formula & space group & method & wavenumber of the lowest-lying optical phonon at the Brillouin zone centre (negative if imaginary) [cm^-1] \\
\hline
copper aluminum gallium oxide (Cu2AlGa3O8) & R-3m & MACE-MPA-0 (machine-learned potential) & 112.9 \\
SrVAsO6 & P312 & DFT-PBEsol & -81.09 \\
europium palladium copper phosphide (Eu2PdCuP2) & P-6m2 & HISS & 72.49 \\
Nb2V2CN3 & P3m1 & PET-MAD-S 1.6 (machine-learned potential) & 114.3 \\